Formula; Case; Functional; Remark; Energetically favoured charge state with EF at the top of the Si0.75Ge0.25 valence band [e]; q (EF at Si0.75Ge0.25 CBM) [e]
interstitial H near the interface of pseudomorphic Si on Si0.75Ge0.25(001); 4.1 Å deep in the Si from interface 1, bonds to 2 Si at charge +1 vs. 1 Si at charge -1; hybrid DFT (HSE06); "one site in one model; shallow levels aren't counted"; 1; -1